Simulation summary

| Formula | Space group | System | Functional | Remark | Electron affinity [eV] |
|---|---|---|---|---|---|
| CaYCuSe2S | Cmcm | (011) surface, ending in Cu over Se, from the bulk band edges | DFT-HSE06 | - | 4.22 |
| CaMo2O4 | Fd-3m | (311) surface, ending in O (out of 3 O) over Mo, from the bulk band edges | r²SCAN+U | - | 1.58 |
| (101) Ba$_{4}$YSbO$_{8}$ surface | #65 | outermost layer O, subsurface Ba$_{4}$YSbO$_{6}$, from the bulk band edges | DFT-r2SCAN | - | 0.36 |
| (10-11) Ti$_{2}$FeNiSb$_{2}$ surface | #160 | outermost layer Fe, subsurface Ti, from the bulk band edges | DFT-r2SCAN | - | 2.72 |
| holmium oxysulfide (Ho$_{2}$O$_{2}$S) | #164 | (01-11) surface plane, outermost layer O, subsurface Ho, from the bulk band edges | DFT-r2SCAN | 4f levels left out | 2.28 |
| (11-1) Mn(H$_{2}$PO$_{4}$)$_{2}$·2H$_{2}$O surface | #14 | outermost layer H, subsurface half a plane of O, O, H, P, H, H$_{2}$O, O, half a plane of O, H, H, O, O and O, from the bulk band edges | DFT-HSE06 | - | 0.82 |
| (101) ZnVO$_{3}$ surface | #63 | outermost layer ZnVO$_{3}$, subsurface ZnVO$_{3}$, from the bulk band edges | r²SCAN+U | - | 3.17 |
| (001) Ba$_{3}$ZnON$_{2}$ surface | #123 | outermost layer BaO, subsurface Ba, from the bulk band edges | DFT-HSE06 | The ionisation energy lies outside the usual range, so it may be wrong | 1.16 |